At the HISS level, a regular C-C bond with added 2 F near the interface of SiO2 on the polar faces of 4H-SiC (model 4) (d = 1.1 Å into 4H-SiC, interface 1: SiO2/Si-face 4H-SiC(0001)) (remark: one site in one model; a metastable level in HSE06; the passivant doesn't stay bonded at the defect; the defect moves or rebonds away from this site; the same calculation in HSE06 missed its lab check) shows an E(0/-1) − EV in terms of the 4H-SiC valence band edge of 2.42 eV and an E(-1/-2) − EV in terms of the 4H-SiC valence band edge of 2.00 eV.